r2SCAN predicts that an O atom (bonded to 1 In and 2 Ga; 2.53 Å from the defect) at interstitial H (charge -1; as H on metal; nearest metals In at 1.9 Å, In at 2.0 Å, Ga at 3.0 Å, Ga at 3.2 Å and In at 3.4 Å) in amorphous mixed oxide of indium, gallium and zinc in the atomic proportions 2:3:1 (remark: not checked against measurements; a learned potential made the glass; the structure isn't a minimum in HSE06; usually not the lowest form at this charge; without the cell's charged background, about 0.2 eV higher per unit of positive charge; with the core hole its sign may differ) has an initial-state O 1s core-level binding energy shift relative to the O average in the defect-free film of -0.70 eV and a ΔE<sub>B</sub>(O 1s, initial state) with respect to the same site in the defect-free cell of -0.32 eV.